First-principles data

Formula & System & Method & Remark & Most negative segregation energy among the sites, from the most stable site in bulk Mo (negative = attractive) [eV] \\
\hline
H at the Σ3 (112)[1-10] symmetric tilt grain boundary (coherent twin) in bcc Mo & number of solute atoms per unit GB area = 1.37 nm⁻² & DFT (r2SCAN) & this method missed its lab check & -0.56 \\